{"formula": "polar orthorhombic zirconium dioxide", "case": "C_Zr defect", "xc": "r2SCAN with HSE06 band edges", "remark": "further charges may be stable", "unpaired electron number in the q = +4 state": 0.00, "unpaired electron number in the q = +3 state": 1, "unpaired electron number in the q = +1 state": 1, "unpaired electron number in the q = 0 state": 0.00, "unpaired electron number in the q = -2 state": 0.00}